Calculations on the (001) surface plane of C49 TiSi2 (thickness t = 3.6 Å) with PBE yield a density of states within about 0.2 eV of the Fermi level of 0.753 states/eV per atom. Calculations on a thin film exposing the (001) face of HfSi (approximately 8 Å thick) with PBE yield a density of states within about 0.2 eV of the Fermi level of 0.757 states/eV per atom.